Task: estimate the r²SCAN result for YAu2Mg2 in I4/mmm (on the lattice of YAu2Al2).
Answer: average DOS within approximately ±0.2 eV of the Fermi level 0.506 states/eV per atom, direction-averaged Drude plasma frequency 6.335 eV, ω$_{p}$ (basal plane) 6.537 eV, Drude plasma energy ħω_p along the c axis 5.910 eV, mean ρ$_{0}$ × λ over crystal directions 9.596 10⁻¹⁶ Ω m² and (ρλ)_ab 8.695 10⁻¹⁶ Ω m²

Q: What does optPBE-vdW give for CuMo$_{2}$Ti$_{3}$ in P4/mmm?
A: The average DOS within approximately ±0.2 eV of the Fermi level is 1.147 states/eV per atom.